DFT results

Crystal & Space group & Functional & Result \\
\hline
tetragonal ZnPt$_{2}$TiLa & I-4m2 & DFT-PBEsol & single-crystal elastic constant C33 189.1 GPa; single-crystal elastic constant C44 17.70 GPa; Poisson's ratio (Voigt–Reuss–Hill average) 0.441 \\
MgSc2B6 & P6/mmm & hybrid DFT (HSE06) & single-crystal elastic constant C33 401.1 GPa; single-crystal elastic constant C44 153.5 GPa; Poisson's ratio (Voigt–Reuss–Hill average) 0.116; polycrystalline longitudinal elastic wave velocity v$_{l}$ 11.45 km s⁻¹; v$_{t}$ (polycrystal) 7.544 km s⁻¹; elastic-constant Debye temperature T$_{D}$ 1148 K \\
tetragonal InY$_{4}$Se$_{2}$S & I4/mmm & hybrid DFT (HSE06) & single-crystal elastic constant C33 183.5 GPa; single-crystal elastic constant C44 29.98 GPa; ω$_{max}$(Γ) of the simulation cell 259.7 1/cm; ΔE$_{mix}$ vs. I4/mmm Y$_{4}$InSe$_{3}$ and I4/mmm Y$_{4}$InS$_{3}$ 3.184 meV atom⁻¹; Poisson's ratio (Voigt–Reuss–Hill average) 0.248; polycrystalline longitudinal elastic wave velocity v$_{l}$ 4.893 km s⁻¹ \\
Li2PbF6 & P-31m & DFT-PBEsol & single-crystal elastic constant C33 98.38 GPa; single-crystal elastic constant C44 43.19 GPa; Poisson's ratio (Voigt–Reuss–Hill average) 0.259; polycrystalline longitudinal elastic wave velocity v$_{l}$ 4.290 km s⁻¹; v$_{t}$ (polycrystal) 2.446 km s⁻¹; elastic-constant Debye temperature T$_{D}$ 359.4 K \\
trigonal MoWC & P-3m1 & DFT-PBEsol & single-crystal elastic constant C33 519.8 GPa; single-crystal elastic constant C44 145.7 GPa; Poisson's ratio (Voigt–Reuss–Hill average) 0.284; polycrystalline longitudinal elastic wave velocity v$_{l}$ 6.274 km s⁻¹; v$_{t}$ (polycrystal) 3.445 km s⁻¹; elastic-constant Debye temperature T$_{D}$ 495.1 K \\
hexagonal Al$_{3}$NiSr$_{3}$Ge$_{2}$ & P-62m & DFT-PBEsol & single-crystal elastic constant C33 114.7 GPa; single-crystal elastic constant C44 56.57 GPa; Poisson's ratio (Voigt–Reuss–Hill average) 0.240 \\
hexagonal GaPt$_{2}$Y & P6$_{3}$/mmc & DFT-PBEsol & single-crystal elastic constant C33 209.1 GPa; single-crystal elastic constant C44 55.81 GPa; Poisson's ratio (Voigt–Reuss–Hill average) 0.352; polycrystalline longitudinal elastic wave velocity v$_{l}$ 4.101 km s⁻¹; v$_{t}$ (polycrystal) 1.961 km s⁻¹; elastic-constant Debye temperature T$_{D}$ 249.4 K \\
trigonal Hf$_{2}$YBa$_{3}$O$_{9}$ & P-3m1 & DFT-PBEsol & single-crystal elastic constant C33 219.5 GPa; single-crystal elastic constant C44 92.80 GPa; Poisson's ratio (Voigt–Reuss–Hill average) 0.267 \\
rhombohedral Al$_{2}$B$_{3}$P$_{4}$As & R3m & DFT-PBEsol & single-crystal elastic constant C33 293.6 GPa; single-crystal elastic constant C44 54.14 GPa; Poisson's ratio (Voigt–Reuss–Hill average) 0.235; theoretical Vickers hardness (H$_{v}$, empirical model) 11.17 GPa; polycrystalline longitudinal elastic wave velocity v$_{l}$ 8.302 km s⁻¹; v$_{t}$ (polycrystal) 4.886 km s⁻¹ \\
K2MgSnTe4 & I-42m & DFT (r2SCAN) & single-crystal elastic constant C33 52.87 GPa; single-crystal elastic constant C44 10.26 GPa; Poisson's ratio (Voigt–Reuss–Hill average) 0.244; polycrystalline longitudinal elastic wave velocity v$_{l}$ 2.803 km s⁻¹; v$_{t}$ (polycrystal) 1.631 km s⁻¹; elastic-constant Debye temperature T$_{D}$ 164.9 K \\
tetragonal Ag$_{3}$Ti$_{4}$ & I4/mmm & DFT-PBEsol & single-crystal elastic constant C33 161.0 GPa; single-crystal elastic constant C44 69.26 GPa; Poisson's ratio (Voigt–Reuss–Hill average) 0.327; polycrystalline longitudinal elastic wave velocity v$_{l}$ 5.049 km s⁻¹; v$_{t}$ (polycrystal) 2.562 km s⁻¹; elastic-constant Debye temperature T$_{D}$ 335.2 K \\
hexagonal Pd$_{3}$Ti$_{3}$Ge$_{2}$Si & P-62m & DFT-PBEsol & single-crystal elastic constant C33 219.2 GPa; single-crystal elastic constant C44 97.02 GPa; Poisson's ratio (Voigt–Reuss–Hill average) 0.306; polycrystalline longitudinal elastic wave velocity v$_{l}$ 5.929 km s⁻¹; v$_{t}$ (polycrystal) 3.133 km s⁻¹; elastic-constant Debye temperature T$_{D}$ 423.5 K \\
tetragonal ZrPd$_{2}$Si$_{2}$ & I4/mmm & DFT-PBEsol & single-crystal elastic constant C33 280.9 GPa; single-crystal elastic constant C44 65.98 GPa; Poisson's ratio (Voigt–Reuss–Hill average) 0.347; polycrystalline longitudinal elastic wave velocity v$_{l}$ 5.763 km s⁻¹; v$_{t}$ (polycrystal) 2.786 km s⁻¹; elastic-constant Debye temperature T$_{D}$ 373.6 K \\
tetragonal NiNbGe & I4/mmm & DFT-PBEsol & single-crystal elastic constant C33 367.0 GPa; single-crystal elastic constant C44 90.18 GPa; Poisson's ratio (Voigt–Reuss–Hill average) 0.291; polycrystalline longitudinal elastic wave velocity v$_{l}$ 6.160 km s⁻¹; v$_{t}$ (polycrystal) 3.343 km s⁻¹; elastic-constant Debye temperature T$_{D}$ 460.3 K \\
tetragonal Zn$_{4}$Pd$_{5}$Pt$_{4}$ & I4/m & DFT-PBEsol & single-crystal elastic constant C33 259.0 GPa; single-crystal elastic constant C44 91.88 GPa; Poisson's ratio (Voigt–Reuss–Hill average) 0.367; polycrystalline longitudinal elastic wave velocity v$_{l}$ 4.438 km s⁻¹; v$_{t}$ (polycrystal) 2.031 km s⁻¹; elastic-constant Debye temperature T$_{D}$ 281.4 K \\
tetragonal Nb$_{2}$TiAs & I-4 & DFT-PBEsol & single-crystal elastic constant C33 315.9 GPa; single-crystal elastic constant C44 68.91 GPa; Poisson's ratio (Voigt–Reuss–Hill average) 0.341; polycrystalline longitudinal elastic wave velocity v$_{l}$ 5.859 km s⁻¹; v$_{t}$ (polycrystal) 2.878 km s⁻¹; elastic-constant Debye temperature T$_{D}$ 377.3 K \\
tetragonal Al$_{4}$Cu$_{2}$Fe & I4/mmm & hybrid DFT (HSE06) & single-crystal elastic constant C33 196.8 GPa; single-crystal elastic constant C44 88.67 GPa; Poisson's ratio (Voigt–Reuss–Hill average) 0.246 \\
LaCuAuGe2 & I-4m2 & DFT-PBEsol & single-crystal elastic constant C33 172.8 GPa; single-crystal elastic constant C44 35.65 GPa; Poisson's ratio (Voigt–Reuss–Hill average) 0.325; polycrystalline longitudinal elastic wave velocity v$_{l}$ 4.130 km s⁻¹; v$_{t}$ (polycrystal) 2.102 km s⁻¹; elastic-constant Debye temperature T$_{D}$ 262.8 K \\
Ru2IrO6 & P-3m1 & DFT-PBEsol & single-crystal elastic constant C33 448.7 GPa; single-crystal elastic constant C44 146.8 GPa; Poisson's ratio (Voigt–Reuss–Hill average) 0.372; polycrystalline longitudinal elastic wave velocity v$_{l}$ 6.699 km s⁻¹; v$_{t}$ (polycrystal) 3.021 km s⁻¹; elastic-constant Debye temperature T$_{D}$ 482.2 K \\
trigonal Si$_{2}$Te$_{3}$ & P-31m & rVV10 & single-crystal elastic constant C33 36.85 GPa; single-crystal elastic constant C44 7.14 GPa; Poisson's ratio (Voigt–Reuss–Hill average) 0.323 \\
Co2CuAl4 & I4/mmm & DFT-PBEsol & single-crystal elastic constant C33 160.1 GPa; single-crystal elastic constant C44 62.08 GPa; Poisson's ratio (Voigt–Reuss–Hill average) 0.288; polycrystalline longitudinal elastic wave velocity v$_{l}$ 6.135 km s⁻¹; v$_{t}$ (polycrystal) 3.346 km s⁻¹; elastic-constant Debye temperature T$_{D}$ 468.9 K \\
hexagonal InMg$_{2}$N & P6$_{3}$/mmc & DFT-PBEsol & single-crystal elastic constant C33 101.8 GPa; single-crystal elastic constant C44 4.71 GPa; Poisson's ratio (Voigt–Reuss–Hill average) 0.332 \\
ScZrBi & P4/nmm & DFT-PBEsol & single-crystal elastic constant C33 158.1 GPa; single-crystal elastic constant C44 27.38 GPa; Poisson's ratio (Voigt–Reuss–Hill average) 0.344 \\
Sr3AuIn3Ge2 & P-62m & DFT-PBEsol & single-crystal elastic constant C33 104.2 GPa; single-crystal elastic constant C44 43.72 GPa; Poisson's ratio (Voigt–Reuss–Hill average) 0.217; polycrystalline longitudinal elastic wave velocity v$_{l}$ 3.805 km s⁻¹; v$_{t}$ (polycrystal) 2.287 km s⁻¹; elastic-constant Debye temperature T$_{D}$ 256.6 K \\
Sc3HfPd4 & R-3m & DFT-PBEsol & single-crystal elastic constant C33 186.2 GPa; single-crystal elastic constant C44 38.71 GPa; Poisson's ratio (Voigt–Reuss–Hill average) 0.354; polycrystalline longitudinal elastic wave velocity v$_{l}$ 4.583 km s⁻¹; v$_{t}$ (polycrystal) 2.179 km s⁻¹; elastic-constant Debye temperature T$_{D}$ 280.7 K \\
tetragonal AuPdPt$_{4}$ & P4/mmm & DFT-PBEsol & single-crystal elastic constant C33 302.5 GPa; single-crystal elastic constant C44 71.14 GPa; Poisson's ratio (Voigt–Reuss–Hill average) 0.389; polycrystalline longitudinal elastic wave velocity v$_{l}$ 4.116 km s⁻¹; v$_{t}$ (polycrystal) 1.756 km s⁻¹; elastic-constant Debye temperature T$_{D}$ 238.4 K \\
tetragonal CuAgSr & I-4m2 & DFT-PBEsol & single-crystal elastic constant C33 89.28 GPa; single-crystal elastic constant C44 19.52 GPa; Poisson's ratio (Voigt–Reuss–Hill average) 0.337; polycrystalline longitudinal elastic wave velocity v$_{l}$ 3.540 km s⁻¹; v$_{t}$ (polycrystal) 1.756 km s⁻¹; elastic-constant Debye temperature T$_{D}$ 203.9 K \\
tetragonal Mg$_{2}$GeSe$_{4}$ & I-42m & DFT-PBEsol & single-crystal elastic constant C33 29.81 GPa; single-crystal elastic constant C44 17.74 GPa; Poisson's ratio (Voigt–Reuss–Hill average) 0.332; polycrystalline longitudinal elastic wave velocity v$_{l}$ 3.298 km s⁻¹; v$_{t}$ (polycrystal) 1.655 km s⁻¹; elastic-constant Debye temperature T$_{D}$ 184.1 K \\
hexagonal ZnAg$_{4}$Sr & P-6m2 & DFT-PBEsol & single-crystal elastic constant C33 127.6 GPa; single-crystal elastic constant C44 25.53 GPa; Poisson's ratio (Voigt–Reuss–Hill average) 0.337; polycrystalline longitudinal elastic wave velocity v$_{l}$ 3.761 km s⁻¹; v$_{t}$ (polycrystal) 1.864 km s⁻¹; elastic-constant Debye temperature T$_{D}$ 227.9 K \\
tetragonal Ru$_{4}$NbY$_{3}$ & P4/mmm & DFT-PBEsol & single-crystal elastic constant C33 241.5 GPa; single-crystal elastic constant C44 48.73 GPa; Poisson's ratio (Voigt–Reuss–Hill average) 0.321; polycrystalline longitudinal elastic wave velocity v$_{l}$ 5.114 km s⁻¹; v$_{t}$ (polycrystal) 2.626 km s⁻¹; elastic-constant Debye temperature T$_{D}$ 334.1 K \\
tetragonal RbClF & I4/mmm & DFT-PBEsol & single-crystal elastic constant C33 63.04 GPa; single-crystal elastic constant C44 4.60 GPa; Poisson's ratio (Voigt–Reuss–Hill average) 0.317; polycrystalline longitudinal elastic wave velocity v$_{l}$ 3.305 km s⁻¹; v$_{t}$ (polycrystal) 1.710 km s⁻¹; elastic-constant Debye temperature T$_{D}$ 196.9 K \\
YRhPO & P4/nmm & DFT-PBEsol & single-crystal elastic constant C33 145.0 GPa; single-crystal elastic constant C44 40.33 GPa; Poisson's ratio (Voigt–Reuss–Hill average) 0.309; polycrystalline longitudinal elastic wave velocity v$_{l}$ 5.383 km s⁻¹; v$_{t}$ (polycrystal) 2.829 km s⁻¹; elastic-constant Debye temperature T$_{D}$ 381.1 K \\